Computed values

With r²SCAN, we obtain for Al3PtFe2 in P4/mmm (+1% [100] uniaxial strain) a net spin moment of 0.08 μB/atom.